Compound & Space group & System & Functional & Remark & Result \\
\hline
CoAg$_7$Sb$_8$S$_8$ & P1 & - & r2SCAN+rVV10 & - & E$_{form}$ -0.1 eV per atom \\
InWO4 & Cmmm & - & r2SCAN+U & - & E$_{form}$ -2.1 eV per atom \\
B$_4$C & Cm & nickel at the boron position & the study of a defect (r2SCAN, against HSE06's band edges) & - & defect formation energy at mid-gap under the most favorable growth conditions 2.22 eV \\
(131) Ga$_3$ZnTi$_2$ surface & Cmmm & - & RPBE & on (131), next to Ga and Ti & final-state energy E$_{FS}$ for CO dissociation (adjacent fragments, RPBE) -1.85 eV \\
In$_3$Ni & Pnma & - & r2SCAN+rVV10 & - & minimum anti-site pair energy 1.42 eV \\
(10$\bar{1}$) gamma-WSr$_3$O$_6$ surface & - & - & r2SCAN & - & surface formation energy 1.0 J/m^2 \\
SnGa$_2$Te & I$\bar{4}$2d & - & TASK & - & calculated min. direct gap minus E$_g$ (TASK mGGA) 0.00 eV \\
Zn2Si2SbAs3 & C2 & - & r2SCAN+rVV10 & - & volume per atom 23 Å^3/atom \\
CdIn4As4Se & R3m & - & r2SCAN+rVV10 & - & G 25 GPa; elastic modulus 67 GPa \\
AgMo6S8 & R-3 & - & r2SCAN & - & E$_{form}$ -0.8 eV per atom \\
Hg$_3$Se$_2$S & Imm2 & - & PBEsol & - & volume per atom 28 Å^3/atom \\
In$_4$ZnP$_4$S & R3m & - & r2SCAN & no self-trapped carrier was found & self-trapping energy E$_{ST}$ of a hole 0.00 eV \\